{"compound": "I41/amd TiO2(112) on I4/mmm K2HgO2(001), fit 2", "method": "r2SCAN+rVV10", "work of separation W_sep [J/m²]": 0.396, "minimum distance across the interface d_min [Å]": 2.73, "interfacial dipole shift [eV]": 2.21}
{"compound": "P42/mnm MgF2(100) on Pnma YFeO3(001)", "method": "r2SCAN+rVV10", "work of separation W_sep [J/m²]": 1.94, "minimum distance across the interface d_min [Å]": 2.02, "interfacial dipole shift [eV]": 1.36}
{"compound": "hexagonal Hf(0001)/cubic CdF₂(111)", "method": "r2SCAN+rVV10", "remark": "this method failed a lab check: work of separation", "work of separation W_sep [J/m²]": 3.06}
{"compound": "cubic LaNi₂(111)/hexagonal AlN(10-10), fit 2", "method": "r2SCAN+rVV10", "remark": "this method failed a lab check: work of separation", "work of separation W_sep [J/m²]": 2.21}
{"compound": "cubic LiI(110)/monoclinic As₂Te₃(201)", "method": "r2SCAN+rVV10", "work of separation W_sep [J/m²]": 0.196, "minimum distance across the interface d_min [Å]": 3.37, "interfacial dipole shift [eV]": -0.0151}
{"compound": "ThO₂(110) (fluorite type)–V(110) interface", "method": "r2SCAN+rVV10", "remark": "this method failed a lab check: a work of adhesion's change between two substrates", "work of separation W_sep [J/m²]": 1.82, "W_adh (upper limit 2 × metal surface energy) [J/m²]": 1.82, "wetting angle θ [deg]": 112}
{"compound": "Mo₂C(111) (ζ-Fe2N type)–Ca(111) interface", "method": "r2SCAN+rVV10", "work of separation W_sep [J/m²]": 2.33, "W_adh (upper limit 2 × metal surface energy) [J/m²]": 1.12, "wetting angle θ [deg]": 0, "vertical distance across the interface [Å]": 1.64}
{"compound": "tetragonal MgF₂(101)/TiO₂(101) [P4₂/mnm], fit 3", "method": "r2SCAN+rVV10", "work of separation W_sep [J/m²]": 2.20, "minimum distance across the interface d_min [Å]": 2.04, "interfacial dipole shift [eV]": 0.129}